At the hybrid DFT (HSE06) level, Au at the Zn position in ZnO (in its lowest form at each charge) (remark: not checked against measurements) shows a transition level above the valence band top at a hydrostatic volume change of -1.5% (+1/0) of 0.980 eV, a transition level above the valence band top at a hydrostatic volume change of +1.5% (+1/0) of 1.116 eV, a transition level above the valence band top at +2% biaxial strain in the (001) plane (+1/0) of 1.262 eV, a transition level above the valence band top at -1% strain under uniaxial stress along [100] in the most favourable orientation (+1/0) of 1.007 eV and a transition level above the valence band top at +1% strain under uniaxial stress along [100] in the most favourable orientation (+1/0) of 1.077 eV. At the r2SCAN+rVV10 level, the band of the bend of OH bonded to Hf (mixed with the torsion of OH bonded to Si; one mode per cell) at the reacting site after the step O-HfCl2(OH)* + H2O → O-HfCl(OH)2* + HCl (earlier: HfCl4 binds at O-H and loses Cl as HCl, then H2O replaces the grafted group's Cl with OH, releasing HCl) on α-cristobalite SiO2(101) surface with 4.9 single silanol groups per nm² (1.6 nm² cell) (remark: the product may have lower forms; less sure, as it couples to atoms that were held) shows a share of the named motion in the band of 55 %. According to B3LYP-D4/C-PCM, the transition state in the aqueous cleavage of the Ga-O bond of Ga(OH)2(H2O)-OSn(OH)3 (a cluster model of an oxide of In, Ga, Zn or Sn, such as IGZO or ITO) by water (3 further explicit waters, in pure water, hydrolysis; at this point: Ga-O breaks) has a Ga-O distance (bond to the leaving group) of 2.888 Å and a magnitude of the imaginary frequency of 32 cm-1. According to ωB97X-D3(BJ), the gas-phase oxidative addition RhCp(CO) + HF → RhHCpF(CO) has a Hirshfeld charge on the Rh in the product of 0.38 e. At the r2SCAN+rVV10 level, the band of the C-C stretch of CH2 bonded to C and two Ru (mixed with the scissor of CH2 bonded to C and two Ru; one mode per cell) at the reacting site after the step Et* → CH2=CH2* + H* (earlier: Et is adsorbed alone) on clean (0001) surface of ruthenium (1.0 nm² cell) (remark: such values missed their lab check in r2SCAN+rVV10; the product may have lower forms) shows a harmonic wavenumber of 1087 cm-1. According to finite-field PBEsol, those unreacted N-H bonds that were held in place (21 per cell) around the step N-H* + Mo(NtBu)2(NMe2)2 → N-Mo(NtBu)2(NMe2)* + HNMe2 on β-phase Si3N4 (0001) surface with areal densities of 6.0 NH2/nm² and 6.0 NH/nm² (1.5 nm² cell) (remark: not checked against measurements; the product may have lower forms; each bond is taken as a local mode) has a summed infrared intensity of their stretches (after the step, field normal to the surface) of 183 km/mol. At the DD-PBE0 on HSE06 geometries level, Si at the P position in InP (charge 0, spin 1/2, about Cs symmetry, nucleus: In with 4 P at 2.56 to 2.57 Å, 6.47 Å from the atom with the most spin, mean of 2 alike) (remark: sensitive to the k-mesh) shows a net spin on the atom (in its Voronoi cell) of 0.008 electrons. According to r2SCAN+rVV10//rev-vdW-DF2, the reaction SiH3Cl* → SiH3* + Cl* on Co/Si-terminated CoSi(100) precovered with 3.4 CO per nm² (1.17 nm² cell) (remark: the same calculation in rev-vdW-DF2 missed its lab check on clean surfaces' barriers; the barrier may be too high, as the path starts above the reactants' lowest state; the slab's lower magnetic state isn't used; the clean surface's value is doubtful) has an energy of the transition state less that on the clean surface, both relative to the gas of -0.08 eV. At the r2SCAN on HSE06 geometries level, B on Mg's site next to interstitial H in MgO (Fm-3m) (charge +1, spin 1/2, about Cs symmetry, nucleus: O with 5 Mg at 1.99 to 2.07 Å, 2.79 Å from the atom with the most spin, mean of 2 alike) (remark: this charge is never the stable one; in a test radical the isotropic part was over 25% off the all-electron value) shows an isotropic ¹⁷O hyperfine coupling a of -21.3 MHz and an axial ¹⁷O hyperfine coupling b (A∥ = a + 2b) of -4.66 MHz. At the PBEsol on r2SCAN+rVV10 geometries level, a vacancy of O at the 180° domain wall on (010) in polar orthorhombic (Pca21) HfO2 (with the tetragonal pattern reversed and the polar layers in register, which is locally Pbca, at +1% biaxial strain across the polar axis, charge +2, defect at (0.25, 0.75, 0.25) of the non-polar parent's cell, 3-fold O site, one defect per 53 Å² of wall, wall moving with oxygen crossing the cation plane) (remark: not checked against measurements; uncorrected for its images' field, which can attract the wall) shows a barrier for the wall to step through the defect (easier direction) of 0.956 eV, a barrier for the wall to step through the defect (harder direction) of 1.039 eV, a highest overall climb for the wall to pass the defect (easier direction) of 1.120 eV and a highest overall climb for the wall to pass the defect (harder direction) of 1.120 eV. At the PBEsol on r2SCAN geometries level, vacancy-mediated Nb diffusion in Ti3SiC2 (P63/mmc) (on Si's site, paired with a vacancy of Si) (remark: the same calculation in r2SCAN missed its lab check) shows an activation energy of diffusion at a fixed vacancy concentration of 1.02 eV. According to r2SCAN+rVV10, a short-circuited capacitor of (100)-oriented tetragonal ZrO2 (space group P42/nmc) with (001)-oriented nickel electrodes (8 cation planes thick, clamped to the polar phase's lattice, pseudocubic indices, fourfold axis in the plane along the polar phase's long axis, fcc Ni strained to fit the film, abrupt single-domain model, at the wider of its two interfaces) (remark: not checked against measurements) has a distance from the film's outermost cations to the electrode's first plane of 2.59 Å, a buckling of the electrode's first plane of 0.26 Å, a Bader charge of the nearer half of the electrode of 1.01 e/nm², a mean magnetic moment in the electrode's first plane of 0.73 μB, a mean Bader charge of the film's outermost O of -1.25 e and a greatest height of the film's O beyond its outermost cations of 1.08 Å. According to DFT (r2SCAN), AlN:Zn,Ge (16.7 and 16.7 cat%, respectively), layered hexagonal structure with the layers fixed flat (stress-free, one quasi-random Al32Zn8Ge8N48 cell) (remark: not checked against measurements) has an energy relative to the wurtzite phase of 344.6 meV per formula unit. According to hybrid DFT (HSE06), Nb at the Si position in zinc blende Si0.5Ge0.5 (F-43m) (an ordered alloy, charge -1, spin 1, about Td symmetry, nucleus: Si with 4 Ge at 2.39 to 2.40 Å, 7.87 Å from the atom with the most spin, mean of 12 alike) has a net spin on the atom (in its Voronoi cell) of 0.000 electrons. At the PBE0-D3(BJ)//ωB97X-D3(BJ) level, the gas-phase ligand exchange Sc(N(CH3)2)3 + BH3 → ScH(N(CH3)2)2 + BH2N(CH3)2 (remark: not checked against measurements) shows a reaction enthalpy at 298 K of -71.4 kJ/mol. According to DFT (r2SCAN), an In atom (neighbours O at 2.06, 2.09, 2.14, 2.16 and 2.40 Å; nearest metal Zn at 3.26 Å; 3.02 Å from the defect) at interstitial H (charge +1; as a hydroxyl; nearest metals Zn at 2.6 Å, In at 2.7 Å, In at 3.0 Å, In at 3.0 Å and In at 3.0 Å) in amorphous phase of In-Ga-Zn-O with 2:1:1 cation stoichiometry (remark: such values missed their lab check, which had only other elements; a learned potential made the glass; includes a lasting rearrangement of the glass) has a quadrupole coupling C_Q of ¹¹⁵In of 169 MHz and a field-gradient asymmetry η of 0.35. At the r2SCAN on HSE06 geometries level, Ag at the Ge position in rutile GeO2 (P42/mnm) (charge 0, spin 1/2, about D2h symmetry, nucleus: Ge with 6 O at 1.86 to 1.92 Å, 2.92 Å from the atom with the most spin, mean of 2 alike) shows a quadrupole coupling eQVzz/h of ⁷³Ge of -20.6 MHz and a net spin on the atom (in its Voronoi cell) of 0.000 electrons. According to RPBE, a single Si adatom on Nb(110) (remark: the same calculation in r2SCAN+rVV10 missed its lab check on barriers) has a hopping diffusion barrier in the easiest direction of 0.500 eV. At the HSE06 + one-dimensional multiphonon theory level, the complex formed by an interstitial H atom and Ga at the Si position in 4H-SiC (on the quasi-cubic site of Si, net spin 1 μB at charge -1 and 0 μB at charge -2) (remark: one charge is never the lowest (negative U); the pair isn't bound at some charges; such values missed their lab check badly, and real capture can be far faster) shows a direct multiphonon capture cross-section at 300 K (electron capture at charge -1) of 5.2e-18 cm², a direct multiphonon capture cross-section at 150 K (electron capture at charge -1) of 1.1e-18 cm², a direct multiphonon capture cross-section at 450 K (electron capture at charge -1) of 1.3e-17 cm², a direct multiphonon capture coefficient at 300 K (electron capture at charge -1) of 1e-10 cm³/s and an activation energy of the capture cross-section near 300 K (electron capture at charge -1) of 0.06 eV. At the DD-PBE0 on HSE06 geometries level, the complex formed by an O vacancy defect and Y at the Zr position in monoclinic ZrO2 (P21/c) (charge 0, spin 1/2, on the O site with 3 Zr at a mean 2.09 Å, about C1 symmetry, nucleus: Y with 6 O at 2.16 to 2.29 Å, part of the defect, 4.08 Å from the atom with the most spin) (remark: hardly checked against measurements for such a metal; the isotropic part lacks core polarization) shows an isotropic ⁸⁹Y hyperfine coupling a of -38.0 MHz and an axial ⁸⁹Y hyperfine coupling b (A∥ = a + 2b) of -3.98 MHz. At the r2SCAN+rVV10 level, the reaction Se-Se + CH3OH → Se-OCH3 + H-Se of one molecule with one Se-Se bond in GeSe2 in the amorphous state (at one 2.35 Å bond picked as typical, with the attacked Se bonded to 1 Se and 1 Ge, and the leaving Se to 1 Se and 1 Ge at an angle of 100° to the bond) (remark: a learned potential made the glass) shows a zero-point correction to the energy of the molecule beside the bond before it reacts (relative to the free gas and the empty glass) of 0.04 eV and a zero-point correction to the reaction energy (from the free gas and the empty glass) of -0.05 eV. According to r2SCAN+rVV10//rev-vdW-DF2, AlH2Cp adsorbed on Al/Ru-terminated RuAl(110) (remark: the same calculation in rev-vdW-DF2 missed its lab check; an adsorbate's ring lies on the surface, and has nearly left its metal; the slab's lower magnetic state isn't used) has a formation energy (against AlH2Cp(g)) of -4.77 eV and a formation energy (against Al(s), CH4(g) and H2(g)) of 2.64 eV. According to PBE0-D3(BJ)/SMD//B3LYP-D4, the aqueous cleavage of the Si-Si bond of SiH(OH)-SiH2 in the ring SiH(OH)(SiH2)5 (a cluster model of amorphous silicon) by F⁻ (3 further explicit waters, etchant at 1 mol/L, associative path) (remark: this method missed its lab check) has a Gibbs energy of the reactant complex relative to the separated reactants (25 °C) of 15.0 kJ/mol, a Gibbs energy of the first transition state relative to the separated reactants (Si-F forms, 25 °C) of 49.5 kJ/mol, a Gibbs energy of the first intermediate relative to the separated reactants (adduct, 25 °C) of 41.3 kJ/mol, a Gibbs energy of the second intermediate relative to the separated reactants (with the bond broken and a new group on the center, 25 °C) of 43.6 kJ/mol, a Gibbs energy of the third transition state relative to the separated reactants (H transfer, 25 °C) of 43.5 kJ/mol and a Gibbs energy of the product complex relative to the separated reactants (25 °C) of -34.7 kJ/mol. According to r2SCAN+rVV10, O/Ag(111) with 3.5 O atoms nm⁻² adsorbed on the originally clean surface (0.86 nm² cell) has a mean Bader charge before the modification (surface Ag bonded to 1 O of the added atoms) of -0.02 e, a mean Bader charge after the modification (surface Ag bonded to 1 O of the added atoms) of 0.23 e, a mean length of the intact back bonds to Ag before the modification (surface Ag bonded to 1 O of the added atoms) of 2.881 Å and a mean length of the intact back bonds to Ag after the modification (surface Ag bonded to 1 O of the added atoms) of 2.888 Å. According to TASK, an O vacancy near the interface of amorphous Al2O3 on SnO(001) (7.6 Å into the SnO from interface 2, at a site bonded to 4 Sn) (remark: one site in one model; shallow levels aren't counted) has a stable charge across the gap of SnO of 0.00 e. At the RPBE//r2SCAN+rVV10 level, the reaction NH2* + HCOOH → O2CH* + NH3 (surface group's replacement) on GaN (10-10) facet with one Ga–NH2 bond per top Ga and one N–H bond per top N (0.99 nm² cell) (remark: not checked against measurements; a barrierless path may exist; a higher saddle may lie on the way; the saddle covers only a later part of the step) shows an activation barrier (from the start of the path) of 1.00 eV and a transition-state energy (relative to the separated reactants) of 0.50 eV. According to ωB97M-V/C-PCM//B3LYP-D4, the SiH2(GeH3)-H cluster modelling SiGe, with its Si-H bond oxidized by H2O2 + F⁻ in aqueous solution (3 further explicit waters, etchant at 1 mol/L, its parts already together, multistep oxidation) (remark: this method missed its lab check) has a Gibbs energy barrier at 25 °C (largest rise from the reactants or any minimum reached first) of 122.4 kJ/mol and a log10 of the Eyring rate per bond in s⁻¹ (25 °C, 1 mol/L of preassociated etchant) of -8.6. According to ωB97X-D3(BJ), gaseous Cr(CO)5(PH3)⁺ (doublet, cation of: pentacarbonyl(phosphine)chromium) has a highest Hirshfeld spin population on one carbonyl ligand of 0.05 and a Hirshfeld spin population on the phosphine ligand of 0.02. At the harmonic transition-state theory on rev-vdW-DF2 level, the reaction Ta((CH3)3CN)(N(CH3)2)2(NH)* + H* → Ta((CH3)3CN)(N(CH3)2)(NH)* + HN(CH3)2* on N-terminated ε-TaN(10-11) (remark: this method missed its lab check on barriers) shows a log10 of the forward rate constant in s⁻¹ (200 °C, per site at unit coverages) of -8.2, a log10 of the forward rate constant in s⁻¹ (300 °C, per site at unit coverages) of -4.5, a log10 of the forward rate constant in s⁻¹ (400 °C, per site at unit coverages) of -2.0 and a log10 of the backward rate constant in s⁻¹ (300 °C, per site at unit coverages) of -8.4. According to optB88-vdW//rev-vdW-DF2, CH3OH adsorbed on Mo(321) precovered with 10.8 F per nm² (1.11 nm² cell) (remark: the same calculation in rev-vdW-DF2 missed its lab check on clean surfaces) has an adsorption energy (negative if bound) of -0.71 eV and a change in adsorption energy from the clean surface (positive if weaker) of 0.34 eV. According to PBEsol on r2SCAN geometries, an extra In atom in amorphous Y2O3 (charge +3, Fermi level at mid-gap, mean over cells' lowest sites) (remark: not checked against measurements; a learned potential made the glass) has a solution energy (against bulk In) of 0.31 eV and a solution energy (against a free In atom) of -2.41 eV. At the HSE06 on r2SCAN+rVV10 geometries level, Ba,Mo-codoped polar orthorhombic ZrO2 (Pca2₁) with 3.12% Ba and 3.12% Mo on the cation sites (stress-free, one quasi-random Zr30BaMoO64 cell, lowest unconstrained path found for polarization reversal in 32 formula units) shows a computed band gap (at the transition state) of 3.57 eV.